Simulation summary

We ran r2SCAN+rVV10 on rescaled rev-vdW-DF2 geometries on outward diffusion of H at the Ir(111) surface (1.7 H atoms/nm², from its most stable site up to 2.15 Å deep to that on the surface) and found that its overall barrier (without zero-point energy) is 0.05 eV.
We ran optB88-vdW//r2SCAN+rVV10 on the reaction Si(nBu)(OH)3 → C4H11O3Si* + H* (by O-H scission, opening one of the surface's Si-O bonds; Si(nBu)(OH)3 = butyltrihydroxysilane) on amorphous SiO2 film surface with an areal OH density of 4.1/nm² (1.45 nm² cell) (remark: r2SCAN+rVV10 missed its lab check on barriers; one patch of a glass that a learned potential made; the slab has a lower form) and found that its activation barrier (from the adsorbed state) is 1.07 eV and its transition-state energy (relative to the separated reactants) is -0.53 eV.
When CH2C(C)O(ads) → CHC(C)O(ads) + H(ads) on the Mo(111) surface is calculated with harmonic transition-state theory on r2SCAN+rVV10//rev-vdW-DF2 (remark: the same calculation in rev-vdW-DF2 missed its lab check on barriers), the log10 of the forward rate constant in s⁻¹ (200 °C) is 4.9, the log10 of the forward rate constant in s⁻¹ (300 °C) is 6.3, the log10 of the forward rate constant in s⁻¹ (400 °C) is 7.3 and the log10 of the backward rate constant in s⁻¹ (300 °C, per site at unit coverages) is 3.1.
We ran DFT-r2SCAN on an O atom (bonded to 2 In and 1 Ga; 3.03 Å from the defect) at interstitial H (charge +1; as a hydroxyl; nearest metals Ga at 2.5 Å, In at 2.7 Å, Zn at 2.7 Å, In at 2.9 Å and Ga at 2.9 Å) in amorphous In-Ga-Zn oxide (In:Ga:Zn = 1:2:1) (remark: not checked against measurements; a learned potential made the glass; without the cell's charged background, about 0.2 eV higher per unit of positive charge; with the core hole its sign may differ) and found that its initial-state O 1s binding-energy shift (relative to its element's mean in the defect-free film) is -0.05 eV and its initial-state O 1s binding-energy shift (relative to the same atom without the defect) is 0.07 eV.
When vacancy-mediated Co diffusion in RuTi in Pm-3m (on Ru's site, paired with a vacancy of Ru) is calculated with optB86b-vdW on r2SCAN geometries (remark: not checked against measurements), the solute-vacancy binding energy (positive if they attract) is 0.15 eV.
When gaseous AlCl(OiPr) (name: chloro(isopropoxo)aluminium) is calculated with PBE0-D3(BJ)//ωB97X-D3(BJ) (remark: not checked against measurements), the vertical ionization energy is 8.46 eV, the adiabatic ionization energy (the cation is rearranged) is 7.10 eV, the vertical electron affinity is 1.30 eV, the adiabatic electron affinity is 1.87 eV and the anion vertical detachment energy is 2.38 eV.
We ran harmonic transition-state theory on rev-vdW-DF2 on the reaction Ta(NH)Cl4* → Ta(NH)Cl3* + Cl* on N-terminated ε-TaN(10-11) (remark: this method missed its lab check on barriers; a bond is so stretched that an adsorbate may be little more than its pieces; the path may not begin at the reactant's pose) and found that its log10 of the forward rate constant in s⁻¹ (200 °C) is 11.8, its log10 of the forward rate constant in s⁻¹ (300 °C) is 11.9 and its log10 of the forward rate constant in s⁻¹ (400 °C) is 11.9.
When MoO2Cl2 adsorbed on a full inhibitor layer of butanethiol (bound by BuSH + OH* → C4H9S* + H2O; 3.1 per nm²) on amorphous Ta2O5 film surface with an areal OH density of 4.7/nm² (1.27 nm² cell) is calculated with ωB97M-V//r2SCAN+rVV10 (remark: not checked against measurements; includes a rearrangement of the surface; one patch of a glass that a learned potential made; the slab has a lower form), the molecular adsorption energy (negative if bound) is -1.01 eV.
When scission of surface-bound Pt(CH3)3 into surface-bound Pt(CH3)2 and CH3 on Pt(111) is calculated with optB88-vdW//rev-vdW-DF2 (remark: this method puts whole depositions too far uphill), the reaction energy (each species adsorbed separately) is -0.16 eV.
When an O atom (bonded to 1 Ga and 3 Zn at 1.89 to 2.03 Å) in a-InGaZnO4 (cooling rate 3 K/ps) (defect-free, quenched sample 4) is calculated with DFT-r2SCAN (remark: such values missed their lab check; a learned potential made the glass), the quadrupole coupling C_Q of ¹⁷O is 1.84 MHz and the field-gradient asymmetry η is 0.30.
When the transition state of the gas-phase oxygen transfer PtCl2(CO) + N2O → PtOCl2(CO) + N2 (triplet path, step 2 of 2) is calculated with ωB97X-D3(BJ), the N-O distance (bond that the reaction breaks) is 1.45 Å, the N-O Mayer bond order (bond that the reaction breaks) is 0.85, the Pt-O distance (bond that the reaction forms) is 1.97 Å and the Pt-O Mayer bond order (bond that the reaction forms) is 0.68.
We ran DFT-PBEsol on platinum cluster containing 4 atoms, supported on silver(111) (unreacted with the surface) (remark: the same calculation in r2SCAN+rVV10 missed its lab check; rests on an intact structure that is metastable against reacting with the surface) and found that its energy of the heaped or upright form less the flat-lying form is 0.87 eV.
We ran DFT-HSE06 on La incorporated on the Hf sublattice (LaHf) in ordered Hf0.5Zr0.5O2 in Pc (polar orthorhombic phase, Hf and Zr in alternate (001) planes, charge 0, spin 1/2, about C1 symmetry, nucleus: O with 1 Hf at 2.02 Å, 1 Zr at 2.15 Å, 1 O at 2.28 Å and 1 La at 2.51 Å, 2.28 Å from the atom with the most spin) (remark: a lower, rearranged state exists; the defect's images may have set the spin's place) and found that its principal ¹⁷O hyperfine value (smallest in size) is 14.5 MHz, its principal ¹⁷O hyperfine value (middle in size) is 15.8 MHz, its principal ¹⁷O hyperfine value (largest in size) is -175 MHz and its core-polarization part of the isotropic ¹⁷O hyperfine coupling is 54.5 MHz.
When the aqueous cleavage of the Ge-Ge bond of GeHF2-GeH3 (a cluster model of germanium) by HF2⁻ (3 further explicit waters, etchant at 1 mol/L, associative path) is calculated with ωB97M-V/SMD//B3LYP-D4 (remark: this method missed its lab check; the change with temperature is unreliable; B3LYP-D4 and ωB97M-V disagree, so the saddle may be misplaced; ωB97M-V's barriers for Ge and SiGe are far above those from measured etch rates), the Gibbs energy barrier at 80 °C (largest rise from the reactants or any minimum reached first) is 144.3 kJ/mol and the log10 of the Eyring rate per bond in s⁻¹ (80 °C, 1 mol/L of etchant) is -8.5.
When an added Co atom in a-GeSe2 (charge 0, mean over cells' lowest sites) is calculated with DFT-r2SCAN (remark: a learned potential made the glass; the guest binds to a flaw of the glass in some cells), the Bader charge of Co is 0.54 e and the net spin moment is 1.7 μB.
We ran PBEsol (partly with r2SCAN force constants) + T-matrix on Si incorporated on the Al sublattice (SiAl) in corundum (aluminium oxide) (charge -1) (remark: not checked against measurements; the defect's scattering is probably a little low; a weak resonance can come from the cell's size; rough, as a distortion around the defect is nearly unstable) and found that its resonant phonon-scattering frequency is 2.3 THz.
When the fragmentation of gaseous CrOF⁺ to CrF⁺ and a neutral O atom is calculated with ωB97M-V//ωB97X-D3(BJ) (remark: not checked against measurements; unsure, as CCSD(T) disagrees), the dissociation energy at 0 K is 3.43 eV.
When the gas-phase dissociation AsH2(NHtBu) → AsH(NHtBu) + H is calculated with ωB97M-V//ωB97X-D3(BJ) (remark: not checked against measurements), the bond dissociation energy at 0 K is 2.83 eV.
We ran rev-vdW-DF2//r2SCAN+rVV10 on Ge(111):H, one H on each top Ge atom, after substituting I for 0.8 H per nm² (1.25 nm² cell) (remark: r2SCAN+rVV10 missed its lab check on level shifts) and found that its shift of the vacuum level from the unmodified surface (against the potential deep in the slab) is 0.25 eV.
When substitutional Yb on the Li site at the 180° (11-20) domain wall of LiNbO3 (R3c) (the Y wall, charge +2, defect at (0.25, 0.25, 0.25) of the non-polar parent's rhombohedral cell, one defect per 82 Å² of wall) is calculated with HSE06 on r2SCAN+rVV10 geometries (remark: not checked against measurements; uncorrected for its images' field, which can attract the wall), the barrier for the wall to step through the defect (easier direction) is 0.200 eV, the barrier for the wall to step through the defect (harder direction) is 0.204 eV, the highest overall climb for the wall to pass the defect (easier direction) is 0.286 eV and the highest overall climb for the wall to pass the defect (harder direction) is 0.315 eV.
When AlN (wurtzite), Zn content 8.33% and Zr content 8.33% of cation sites ((0001) film at 0% biaxial strain, one quasi-random Al40Zn4Zr4N48 cell, single domain) is calculated with DFT-PBEsol (remark: not checked against measurements), the piezoelectric constant e33 is 1.87 C/m², the piezoelectric constant e31 is -0.70 C/m², the piezoelectric constant e15 is -0.35 C/m² and the piezoelectric constant e31,f of a clamped film is -1.42 C/m².
We ran LAK on r2SCAN geometries on an O atom (neighbours Zn at 1.99 Å (which has 4 O), Zn at 2.01 Å (5 O), In at 2.08 Å (6 O), Zn at 2.10 Å (5 O); H at 2.04 Å; 2.04 Å from the defect) at interstitial H (charge 0; as H on metal; nearest metals Zn at 1.7 Å, Zn at 1.9 Å, Zn at 2.7 Å, In at 3.0 Å and Zn at 3.1 Å) in amorphous In-Ga-Zn oxide (In:Ga:Zn = 3:1:2) (remark: a learned potential made the glass; the structure isn't a minimum in HSE06; this form is never the stable one in HSE06) and found that its isotropic ¹⁷O hyperfine coupling is -81.0 MHz, its principal ¹⁷O hyperfine value (smallest in size) is -60.0 MHz, its principal ¹⁷O hyperfine value (middle in size) is -61.0 MHz and its principal ¹⁷O hyperfine value (largest in size) is -121 MHz.
When the reaction O-H* + HfCl4 → O-HfCl3* + HCl at a full inhibitor layer of butanal (bound by butanal + H* → C4H9O*; 3.0 per nm²), less one molecule per cell, on hydroxylated ZrO2(-111) in the monoclinic phase, with 4.5 bridging OH/nm² (1.33 nm² cell, gas at 10 Pa) is calculated with transition-state theory on r2SCAN+rVV10 (remark: not checked against measurements; from a constrained structure, not a true saddle; the true top may be higher; with estimated vibrations), the Arrhenius activation energy of the reaction from the adsorbed state (250 °C) is 0.52 eV, the log10 of the prefactor of the reaction from the adsorbed state in s⁻¹ (250 °C) is 13.1, the log10 of the rate constant of the reaction from the adsorbed state in s⁻¹ (250 °C) is 8.1 and the log10 of the reaction probability per collision (250 °C) is 0.0.
We ran PBEsol + Boltzmann transport with a constant relaxation time on B33 nickel titanium (r2SCAN structure, axes a < c < b) (remark: the same calculation in r2SCAN missed its lab check on Hall coefficients for a constant mean free path) and found that its ordinary weak-field Hall coefficient at 295 K (negative if electron-like) (field along a) is -7.21 ×10⁻¹⁰ m³/C, its ordinary weak-field Hall coefficient at 295 K (negative if electron-like) (field along b) is 3.49 ×10⁻¹⁰ m³/C, its ordinary weak-field Hall coefficient at 295 K (negative if electron-like) (field along c) is -4.75 ×10⁻¹⁰ m³/C and its ordinary weak-field Hall coefficient at 295 K (negative if electron-like) (averaged over directions) is -2.82 ×10⁻¹⁰ m³/C.
We ran PBE0-D3(BJ) on the gas-phase reaction MoCl5 + SiH4 → MoHCl4 + SiH3Cl and found that its magnitude of the transition state's imaginary frequency is 180 cm-1, its Si-H distance in the transition state (breaking bond) is 1.669 Å, its Mo-Cl distance in the transition state (breaking bond) is 2.480 Å, its Mo-H distance in the transition state (forming bond) is 1.782 Å and its Cl-Si distance in the transition state (forming bond) is 2.443 Å.
We ran r2SCAN on HSE06 geometries on Mo incorporated on the Hf sublattice (MoHf) in monoclinic hafnium dioxide in P21/c (charge +1, spin 1/2, about C1 symmetry, nucleus: Hf with 7 O at 2.04 to 2.28 Å, 3.4 Å from the atom with the most spin) and found that its net spin on the atom (in its Voronoi cell) is 0.005 electrons.
We ran ωB97M-V//ωB97X-D3(BJ) on the gas-phase dissociation Zn(MeCp)⁺ → Zn⁺ + MeCp (remark: not checked against measurements) and found that its dissociation energy at 0 K is 2.62 eV.
We ran transition-state theory with Eckart tunneling on ωB97M-V//ωB97X-D3(BJ) on the gas-phase silylation Nb(CH3)3Cl2 + SiH4 → Nb(SiH3)(CH3)2Cl2 + CH4 (remark: not checked against measurements) and found that its log10 of the rate constant in cm³ molecule⁻¹ s⁻¹ (100 °C, high-pressure limit) is -29.7, its log10 of the rate constant in cm³ molecule⁻¹ s⁻¹ (200 °C, high-pressure limit) is -26.3, its log10 of the rate constant in cm³ molecule⁻¹ s⁻¹ (300 °C, high-pressure limit) is -24.0 and its log10 of the rate constant in cm³ molecule⁻¹ s⁻¹ (400 °C, high-pressure limit) is -22.4.
When Rh(CH2CHCH2)2 adsorbed on Rh(111) precovered with 5.7 CO per nm² (1.57 nm² cell) is calculated with r2SCAN+rVV10//rev-vdW-DF2 (remark: the same calculation in rev-vdW-DF2 missed its lab check on clean surfaces; the slab's lower magnetic state isn't used; the clean surface's cell may differ in width), the change in adsorption energy from the clean surface (positive if weaker) is -0.22 eV.
When the reaction Hf(N(CH3)2)2(NH2)* + H* → Hf(N(CH3)2)(NH2)* + HN(CH3)2* on Hf/N-terminated HfN(100) is calculated with optB88-vdW//rev-vdW-DF2 (remark: the same calculation in rev-vdW-DF2 missed its lab check; the program warned about an electronic state; a lower minimum lies just before the saddle; only an estimate, as no saddle converged), the activation barrier from the separately adsorbed reactants is 1.62 eV.
When the complex formed by Y incorporated on the Al sublattice and an Al monovacancy (YAl–VAl) in wurtzite aluminium nitride in P63mc (in its lowest form at each charge) is calculated with DD-r2SCAN (remark: not checked against measurements), the lowest principal value of the elastic dipole (positive if it expands the crystal) (charge -2, Fermi level at the valence band top) is -2.8 eV, the middle principal value of the elastic dipole (positive if it expands the crystal) (charge -2, Fermi level at the valence band top) is 31.2 eV and the highest principal value of the elastic dipole (positive if it expands the crystal) (charge -2, Fermi level at the valence band top) is 32.5 eV.
We ran ωB97M-V//r2SCAN+rVV10 on NF3 adsorption on clean Ia-3 Y2O3(111) (coverage 0.52 per nm², intact) (remark: not checked against measurements; at best metastable, as a reacted form is lower in r2SCAN+rVV10) and found that its adsorption energy (negative if bound) is -0.47 eV.